compound; system; theory; remark; ω_soft (E ∥ a) [cm-1]; soft-mode frequency along the b axis [cm-1]; soft-mode frequency ωs in the c direction [cm-1]; relative contribution of the soft mode to the lattice dielectric constant along a; fractional soft-mode contribution to ε_ion along b; soft-mode share of the c-axis lattice permittivity
KTaO3 with the perovskite structure; (111) film at -2% biaxial strain, space group R-3m, pseudocubic axes a ≤ b ≤ c; DFT (LDA); "the same calculation in r2SCAN+rVV10 missed its lab check; r2SCAN+rVV10 missed a lab check of how strain shifts anatase's soft mode; the soft mode is very sensitive to the pseudopotentials"; 112; 112; 112; 0.38; 0.38; 0.38